SCAN+rVV10 run on CaScZnGa in F-43m finished: density of states within about 0.2 eV of the Fermi level = 0.479 states/eV per atom, mean Fermi velocity = 4.898 10⁵ m/s